Calculated properties

iron monostannide (10-10) (P6/mmm) deposited on xenon(100) (Fm-3m) was studied in r²SCAN+rVV10, where its shortest distance across equals 3.65 Å and its interface dipole equals 0.409 eV.
Within r²SCAN+rVV10, Fd-3m LaNi2(110) on P3121 GeO2(10-11) is found to have a shortest distance across of 2.26 Å.
SrSn(010) (Cmcm) deposited on molybdenum ditelluride (0001) (P6_3/mmc) was studied in r²SCAN+rVV10, where its shortest distance across equals 3.31 Å and its interface dipole equals -2.01 eV.
Within r²SCAN+rVV10, manganese aluminum (001) (P4/mmm) deposited on gallium selenide (0001) (P6_3/mmc) is found to have a shortest distance across of 2.42 Å.